| compound | case | method | remark | E<sub>elec</sub>(products) − E<sub>elec</sub>(reactants) [eV] | ΔG at 200 °C with each gas at 1 bar [eV] | ΔG at 300 °C with each gas at 1 bar [eV] | ΔG at 400 °C with each gas at 1 bar [eV] |
|---|---|---|---|---|---|---|---|
| the reaction Ru(cymene)(tmm)(g) + 28/3 HCHO(g) → Ru(s) + 7 C2H2(g) + 28/3 CO(g) + 37/3 H2(g) | cymene: p-cymene, tmm: trimethylenemethane | rev-vdW-DF2 | this method missed its lab check, putting depositions too far uphill | 21.02 | 5.90 | 3.34 | 0.76 |